Computed values

Task: estimate the rSCAN result for the ordered Cs₀.₅Rb₀.₅CuO₂ (010) surface (space group No. 38) (slab thickness = 12.7 Å) (remark: doubtful: it includes the strain energy of another functional's geometry).
Answer: γ_surf 0.23 J m⁻²

Task: estimate the PW91 result for the W₄Cr (0001) surface (space group No. 166) (slab thickness = 9.0 Å) (remark: doubtful: it includes the strain energy of another functional's geometry).
Answer: γ_surf 3.63 J m⁻²

Task: estimate the r2SCAN+D3(BJ) result for the (0001) surface of Li3Ga2 (space group R-3m) (9.2 Å film).
Answer: γ_surf 2.20 J m⁻²

Task: estimate the LDA (VWN) result for the ordered In₀.₅Ga₀.₅ (110) surface (space group No. 221) (slab thickness = 10.0 Å) (remark: doubtful: it includes the strain energy of another functional's geometry).
Answer: γ_surf 0.49 J m⁻²

Task: estimate the PBE+D3 result for the wurtzite CuH (101̄0) surface (slab thickness = 12.2 Å) (remark: doubtful: it includes the strain energy of another functional's geometry).
Answer: γ_surf 1.06 J m⁻²

Task: estimate the PBEsol+D3(BJ) result for the (010) surface of Ag4SeTe (space group Pc) (4.3 Å film) (remark: doubtful: it includes the strain energy of another functional's geometry).
Answer: γ_surf 0.88 J m⁻²

Task: estimate the PET-OMat-S (machine-learned potential) result for the TiNbSi₂ (100) surface (space group No. 71) (slab thickness = 5.4 Å).
Answer: γ_surf 1.86 J m⁻²

Q: What does BLYP give for the (11-20) surface of Li4CdP2 (space group R-3m) (10.9 Å film)?
A: The γ_surf is 0.46 J m⁻².